Simulation summary

Pt3Se2S4, 2D sheet by DFT-r2SCAN (remark: doubtful: it includes the strain energy of another functional's geometry) => mixing enthalpy ΔH_mix with respect to PtSe2 and PtS2 in the same 2D structure 3.815 meV/atom
Pt3Se4S2, 2D sheet by revPBE (remark: doubtful: it includes the strain energy of another functional's geometry) => mixing enthalpy ΔH_mix with respect to PtSe2 and PtS2 in the same 2D structure 5.308 meV/atom
Pt3SeS5, 2D sheet by PET-MAD-S 1.6 (machine-learned potential) (remark: doubtful: the cell and its end members may not have kept one structure) => mixing enthalpy ΔH_mix with respect to PtSe2 and PtS2 in the same 2D structure 5.474 meV/atom